First-principles data

Calculations on Reᵢ in TiAlN₂ (I4₁/amd) (ordered phase of the alloy) with r2SCAN meta-GGA (remark: not checked against measurements) yield a dissolution energy of Re, referenced to bulk Re of 11.31 eV.